First-principles data

Fe on Al's site in ScAl7N8 in Cm (an ordered alloy, on the 2a site with 4 N neighbours at a mean 1.91 Å, in the growth that favours it most, with chemical potentials relative to the elements of 0 eV for Fe and -2.23 eV for Al) was studied in r2SCAN with HSE06 band edges (remark: the host itself is unstable; the chemical potentials are unsure; an unsure finite-size correction; not checked against measurements), where its E_form at the VBM (q = +3) equals -0.59 eV and its E_form at the VBM (q = -3) equals 15.57 eV. Within r2SCAN+rVV10 with HSE06 band edges, W(B) in h-BN in P63/mmc (at the chemical-potential limit giving the lowest formation energy, Δμ(W) = 0 eV, Δμ(B) = -1.75 eV (elemental references)) (remark: not converged with the cell's size; not checked against measurements) is found to have an E_form at the VBM (q = +1) of 3.12 eV, an E_form at the VBM (q = 0) of 6.18 eV, an E_form at the VBM (q = -1) of 9.96 eV, an E_form at the VBM (q = -2) of 15.40 eV and a midgap formation energy of 5.88 eV. Within hybrid DFT (HSE06), Si(Pb) in tetragonal PbTiO3 (Δμi = 0 for all elements, relative to the elemental phases) (remark: a lower state may be missing; not checked against measurements) is found to have an E_form at the VBM (q = +1) of -2.46 eV and an E_form at the VBM (q = 0) of 0.38 eV. Within hybrid DFT (HSE06), P(i) in alpha-Al2O3 (Δμi = 0 for all elements, relative to the elemental phases) (remark: a lower state may be missing; not converged with the cell's size; an unsure finite-size correction; not checked against measurements) is found to have an E_form at the VBM (q = +5) of -8.51 eV. Within r2SCAN with HSE06 band edges, B(O) in sinoite (Si2ON2) (at the chemical-potential limit giving the lowest formation energy, Δμ(B) = -0.51 eV, Δμ(O) = -4.66 eV (elemental references)) (remark: an unsure finite-size correction; not checked against measurements) is found to have an E_form at the VBM (q = +3) of 0.42 eV and an E_form at the VBM (q = -3) of 20.77 eV. Rh on La's site in hexagonal La2O3 in P-3m1 (with the pure elements as reservoirs) was studied in hybrid DFT (HSE06) (remark: an unsure finite-size correction; a hybrid suits this metal reservoir poorly; not checked against measurements), where its E_form at the VBM (q = +6) equals 2.90 eV. Within r2SCAN with HSE06 band edges, Y(Ta) in Ta3N5 in Cmcm (at the 4c site, 6-fold coordinated by nitrogen (mean distance 2.08 Å), yttrium and tantalum chemical potentials of -3.49 and -1.68 eV with the elements taken as zero) (remark: not checked against measurements) is found to have an E_form at the VBM (q = +4) of 1.22 eV, an E_form at the VBM (q = +3) of 1.40 eV, an E_form at the VBM (q = +2) of 1.76 eV and an E_form at the VBM (q = +1) of 2.59 eV. Sc(Zn) in wurtzite ZnO in P63mc (at the chemical-potential limit giving the lowest formation energy, Δμ(Sc) = -4.73 eV, Δμ(Zn) = 0 eV (elemental references)) was studied in r2SCAN with HSE06 band edges + a hydrogenic model with r2SCAN's band mass (remark: not checked against measurements), where its E_form at the VBM (q = 0) equals 0.62 eV.